First-principles data

K4In4AsP3 [P1] | DFT-LDA (remark: doubtful: it includes the strain energy of another functional's geometry) | alloy formation enthalpy from the C2/m parent compounds KInP and KInAs: 1.207 meV atom⁻¹